Simulation summary

With DFT-LDA, we obtain for a (110) slab of Al₅IrFe₄ (thickness t ≈ 8 Å) a density of states within about 0.2 eV of the Fermi level of 0.896 states/eV per atom, a spin polarisation near the Fermi level of -56.42 % and a largest spin moment on one atom of 1.825 μB.